First-principles data

According to MACE-MPA-0 (machine-learned potential), Lu₂Co₃Ru₃B₄ (lutetium cobalt ruthenium boride) (space group Cmmm, orthorhombic) (remark: doubtful: the cell and its end members may not have kept one structure) has an enthalpy of mixing ΔH_mix from the P6/mmm end members LuCo₃B₂ and LuRu₃B₂ of 16.03 meV/atom.